DFT results

| Formula | Space group | System | experiment | Method | Remark | Calculated widest gap near the Fermi level [eV] | Calculated gap between filled and empty levels [eV] |
|---|---|---|---|---|---|---|---|
| monoclinic Mg₂CdSe₃ | Cc, No. 9 | - | - | TPSSh | - | 2.776 | 2.776 |
| ZnTiO3 | P-1 | - | ZnTiO3 (R-3): band gap = 3.06 eV | HSE | - | 5.100 | 5.100 |
| trigonal Na₂RhF₆ | P3̄1m, No. 162 | neutral hydrogen interstitial (Hᵢ), supercell of 27 atoms | - | r²SCAN | - | 1.932 | 0.000 |
| monoclinic Al₂O₃ | Cm, No. 8 | - | Al2O3 (α, R-3c): band gap = 8.8 eV (300 K) | HSE | - | 6.066 | 6.066 |
| orthorhombic SnSi₃Ge₄ | Fmm2, No. 42 | - | - | r²SCAN | - | 0.703 | 0.703 |
| monoclinic RbSO₂H | C2/m, No. 12 | selenium on the oxygen site (SeO) (site 2 of 3), 1 out of 16 | - | HSE | doubtful: the cell isn't fully relaxed | 3.572 | 3.572 |
| SnSb4Se7 | P21/m | neutral He interstitial, 48-atom cell | - | HSE | - | 0.684 | 0.684 |
| trigonal MgZn₅S₅Se | P3m1, No. 156 | neutral zinc on the magnesium site (ZnMg), supercell of 48 atoms | - | HISS | - | 3.155 | 3.155 |